Simulation summary

Within r2SCAN with HSE06 band edges, Ga on Ta's site in B-Ta2O5 (C2/c) (with the pure elements as reservoirs) (remark: not checked against measurements) is found to have a midgap formation energy of 5.82 eV and a favored charge state for the Fermi level at the gap center of -2 e.

Oxygen trapped by the nitrogen vacancy in ditantalum nitride (P-31m, #162) (the lowest of the inequivalent N sites, O next to 6 Ta, including the vacancy's formation, O taken from H2O with release of H2, removed N referred to the pure element) was studied in RPBE on rescaled r2SCAN geometries (remark: not checked against measurements), where its solution energy without ZPE correction equals 2.12 eV and its impurity solution energy after r2SCAN zero-point correction equals 1.91 eV.

Within DD-r2SCAN, interstitial Ag in monoclinic HfO2 (P21/c) (net spin 1 μB at charge +2 and 0 μB at charge +1) (remark: one vibration describes it poorly; such values missed their lab check) is found to have a dimensionless Huang–Rhys coupling constant S for the defect relaxing in charge state +2 from its charge +1 geometry of 89, an accepting-mode phonon energy ħΩ for charge state +2, along the +2/+1 configuration coordinate of 14 meV, a dimensionless Huang–Rhys coupling constant S for the defect relaxing in charge state +1 from its charge +2 geometry of 83, an accepting-mode phonon energy ħΩ for charge state +1, along the +2/+1 configuration coordinate of 16 meV and an emission linewidth at 0 K for electron capture by the +2 charge state of 0.41 eV.

Within HSE06-D3//r2SCAN+rVV10, Zr(NMe2)4 adsorbed on α-quartz SiO2(0001) with 9.7 geminal silanols per nm² (coverage 0.70 per nm², intact) (remark: the same calculation in r2SCAN+rVV10 missed its lab check; at best metastable, as a reacted form is lower in r2SCAN+rVV10) is found to have an adsorption energy, defined as E(adsorbate/surface) − E(surface) − E(free adsorbate) of -0.77 eV.

F on O's site in amorphous In-Ga-Zn oxide (In:Ga:Zn = 10:1:1) (at an O site originally bonded to In at 2.01 Å, In at 2.12 Å, In at 2.14 Å) was studied in DD-PBE0 (remark: a learned potential made the glass; not checked against measurements; one site in one model), where its (+/−) thermodynamic transition level below the conduction band edge equals -0.54 eV.

Within transition-state theory on r2SCAN+rVV10, the reaction Ru(cymene)(chd) → C16H21Ru* + H* (by C-H scission; Ru(cymene)(chd) = (1,3-cyclohexadiene)(p-cymene)ruthenium) at a full inhibitor layer of acetic acid (bound by AcOH → C2H3O2* + ½ H2; 7.6 per nm²), less one molecule per cell, on clean Ru(0001) (in-plane cell area 1.57 nm², pressure of the gas 10 Pa) (remark: not checked against measurements; assumes that the H is carried off; with estimated vibrations) is found to have a log10(net TOF / s⁻¹) at 150 °C, without competing reactions of -11.6, a log10(net TOF / s⁻¹) at 250 °C, without competing reactions of -9.9 and a log10(net TOF / s⁻¹) at 350 °C, without competing reactions of -8.8.

Within r2SCAN, Si at the Ir(111)/TiN(111) coincidence interface with N-terminated TiN (substituting on the most compressed Ir site, one solute atom per 1.02 nm², matched at 16:13 surface cells, rotated by 13.9°, TiN strained by 0.8% and 0.8%) (remark: not checked against measurements; an idealized interface, with no sites tried inside the TiN) is found to have a solute segregation energy, referenced to a substitutional site in bulk Ir (negative values favour segregation) of -0.65 eV.

Bis(ethylcyclopentadienyl)ruthenium adsorbed on a full inhibitor layer of butanethiol (bound by BuSH + OH* → C4H9S* + H2O; 5.6 per nm²) on Cu2O(100) with 5.6 bridging OH per nm² (a model of copper's native oxide) (1.43 nm² cell) was studied in HSE06-D3(BJ)//r2SCAN+rVV10 (remark: not checked against measurements; crowded by its periodic images), where its energy of molecular adsorption, with negative values meaning bound equals -0.54 eV.